Computed values

r2SCAN meta-GGA run on Nb4RuAlC2 (P-3m1) finished: average DOS within approximately ±0.4 eV of the Fermi level = 0.475 states/eV per atom
r2SCAN meta-GGA run on BaPd2As2 (P4/mmm), K substituting for Ba, 25% K finished: average DOS within approximately ±0.4 eV of the Fermi level = 0.550 states/eV per atom
AM05 run on A15 V₃Sn (Pm3̄n, No. 223) (remark: doubtful) finished: average DOS within approximately ±0.4 eV of the Fermi level = 1.195 states/eV per atom
rev-vdW-DF2 run on SnC₂Si₉ (Cm, No. 8) finished: average DOS within approximately ±0.4 eV of the Fermi level = 0.264 states/eV per atom
rSCAN run on zinc blende SnGe (remark: doubtful) finished: average DOS within approximately ±0.4 eV of the Fermi level = 0.037 states/eV per atom
DFT-LDA run on Pt₃Ni₅Si₈ (Pm, No. 6) finished: average DOS within approximately ±0.4 eV of the Fermi level = 0.306 states/eV per atom
GGA-PBE run on 6H-LiBa₃Ru₂O₉, point defect Oᵢ×, 30-atom host supercell (remark: not the ground state; doubtful) finished: average DOS within approximately ±0.4 eV of the Fermi level = 0.373 states/eV per atom, spin polarization near the Fermi level = 15.01 %, total spin magnetic moment of the cell = 3.655 Bohr magnetons, largest local magnetic moment (spin contribution) = 1.053 Bohr magnetons
r2SCAN+rVV10 run on Sn3C2Ge (P63mc), Ga substituting for Sn (next to 4 C), 16.7% Ga finished: average DOS within approximately ±0.4 eV of the Fermi level = 0.121 states/eV per atom
GGA-PBE run on fluorite-type AuGa₂ finished: average DOS within approximately ±0.4 eV of the Fermi level = 0.330 states/eV per atom
GGA-PBEsol run on D03 Cu3Al (Fm-3m) (remark: doubtful: the k-mesh, or the interpolation on it, may be too coarse) finished: average DOS within approximately ±0.4 eV of the Fermi level = 0.268 states/eV per atom
r2SCAN+rVV10 run on SiSn (P3m1, No. 156), point defect Al_Si (next to 4 Si), substitution level 1/12 finished: average DOS within approximately ±0.4 eV of the Fermi level = 0.105 states/eV per atom
DFT-LDA run on In₄Sn₃Pb (I4̄2m, No. 121), point defect As_Pb, substitution level 1/4 finished: average DOS within approximately ±0.4 eV of the Fermi level = 0.516 states/eV per atom
GGA-PBEsol run on spinel LiTi2O4 (Fd-3m) finished: average DOS within approximately ±0.4 eV of the Fermi level = 0.351 states/eV per atom
r2SCAN meta-GGA run on MnFePd6 (Fm-3m), neutral Fe vacancy, 32-atom cell finished: average DOS within approximately ±0.4 eV of the Fermi level = 0.726 states/eV per atom, spin polarization near the Fermi level = -36.49 %, total spin magnetic moment of the cell = 34.31 Bohr magnetons, largest local magnetic moment (spin contribution) = 4.181 Bohr magnetons
GGA-PBE run on δ-tungsten mononitride (P6̄m2, No. 187), point defect Mo_W, substitution level 1/18 finished: average DOS within approximately ±0.4 eV of the Fermi level = 0.534 states/eV per atom
r2SCAN meta-GGA run on titanium nitride (TiN), point defect V_N×, 32-atom host supercell finished: average DOS within approximately ±0.4 eV of the Fermi level = 0.422 states/eV per atom
WC run on Au₂Ag₃Cu₃ (P4mm, No. 99), point defect Cd_Au (next to 4 Ag and 8 Cu), substitution level 1/8 finished: average DOS within approximately ±0.4 eV of the Fermi level = 0.264 states/eV per atom
GGA-PBE run on TaTi3Si4 (Pmmm), neutral N interstitial, 32-atom cell finished: average DOS within approximately ±0.4 eV of the Fermi level = 0.582 states/eV per atom
TPSS run on Ta₂NbRu₉ (Cmmm, No. 65) finished: average DOS within approximately ±0.4 eV of the Fermi level = 1.106 states/eV per atom
r2SCAN meta-GGA run on silver thioarsenate (Ag₃AsS₄) (P4̄3m, No. 215), point defect Agᵢ×, 32-atom host supercell finished: average DOS within approximately ±0.4 eV of the Fermi level = 0.100 states/eV per atom
GGA-PBE run on Ga2AlPSb2 (P3m1), Pb substituting for Al, 1 in 4 finished: average DOS within approximately ±0.4 eV of the Fermi level = 0.120 states/eV per atom
PBE+D3(BJ) run on LiTi3S6 (P-3m1), neutral Ti-on-Li antisite, 40-atom cell finished: average DOS within approximately ±0.4 eV of the Fermi level = 0.466 states/eV per atom
GGA-PBE run on Ta₂VN₃ (P3, No. 143), point defect v_Ta× (site 4 of 4), 36-atom host supercell finished: average DOS within approximately ±0.4 eV of the Fermi level = 0.268 states/eV per atom
GGA-PBEsol run on TaW₃S₈ (Pmm2, No. 25), point defect V_W× (site 3 of 3), 24-atom host supercell finished: average DOS within approximately ±0.4 eV of the Fermi level = 0.527 states/eV per atom
GGA-PBEsol run on TiTaSi₄ (F222, No. 22), point defect Sc_Ta, x_Sc = 25% finished: average DOS within approximately ±0.4 eV of the Fermi level = 0.276 states/eV per atom
GGA-PBEsol run on C15 HfZn₂ (Fd3̄m, No. 227), point defect Ta_Hf, x_Ta = 25% finished: average DOS within approximately ±0.4 eV of the Fermi level = 0.866 states/eV per atom
r2SCAN+rVV10 run on Hf₂TiCN₂ (P3m1, No. 156), point defect Cl_C, substitution level 1/4 finished: average DOS within approximately ±0.4 eV of the Fermi level = 0.324 states/eV per atom
PBE+D4 run on GaAlNAs (P3m1, No. 156), point defect V_N×, 36-atom host supercell finished: average DOS within approximately ±0.4 eV of the Fermi level = 0.199 states/eV per atom
GGA-PBEsol run on LaTi₃Si₄ (Pm, No. 6) finished: average DOS within approximately ±0.4 eV of the Fermi level = 0.573 states/eV per atom
TPSS run on Mo₇W (Im3̄m, No. 229), point defect Au_W, substitution level 1/4 (remark: doubtful: the average over energy may be far from the value at the Fermi level itself, and can even change the other way) finished: average DOS within approximately ±0.4 eV of the Fermi level = 0.664 states/eV per atom
GGA-PBE run on Nb2S2TeSe, sheet (remark: doubtful) finished: average DOS within approximately ±0.4 eV of the Fermi level = 0.687 states/eV per atom
AM05 run on AlB2-type niobium diboride, point defect Mo_Nb, substitution level 1/8 finished: average DOS within approximately ±0.4 eV of the Fermi level = 0.316 states/eV per atom